DFT results

Ta4CN [C2/m], neutral N self-interstitial, 36-atom simulation cell, with respect to the elemental phases by GGA-PBEsol => defect formation enthalpy ΔH_f -1.34 eV
V6PtNi [Pm-3], neutral Pt vacancy, 32-atom simulation cell, with respect to the elemental phases by PET-OMat-S (machine-learned potential) => defect formation enthalpy ΔH_f 4.21 eV
Ba4Rh2AuZn [P-6m2], neutral Zn vacancy, 32-atom cell, from the pure elements by r²SCAN => defect formation enthalpy ΔH_f 0.93 eV
Ba2Sr3Ga5Sn [P-6m2], neutral interstitial H atom, 33-atom simulation cell, with respect to the elemental phases by HSE (remark: doubtful: it includes the strain energy of another functional's geometry) => defect formation enthalpy ΔH_f 0.12 eV
HfSnS3Te [Cm], neutral S vacancy (site 6 of 6), 24-atom simulation cell, with respect to the elemental phases by r2SCAN+D3(BJ)-ATM => defect formation enthalpy ΔH_f 4.78 eV
NpAsS [P4/nmm], neutral As self-interstitial, 24-atom simulation cell, with respect to the elemental phases by GGA-PBEsol => defect formation enthalpy ΔH_f 3.63 eV
HgZn5S3Te3 [P3m1], neutral Te self-interstitial, 36-atom simulation cell, with respect to the elemental phases by r²SCAN => defect formation enthalpy ΔH_f 1.71 eV
Nb14FePt [P4/mmm], neutral Nb vacancy (site 3 of 5), 32-atom simulation cell, with respect to the elemental phases by r²SCAN => defect formation enthalpy ΔH_f 1.79 eV